Computed values

Formula & Space group & Theory & S-wave velocity of the polycrystalline material [km/s] & Debye temperature from elastic constants [K] \\
\hline
Os$_2$RuP$_{12}$ & P$\bar{1}$ & PET-OMAD-S (machine-learned potential) & 3.985 & 529.0 \\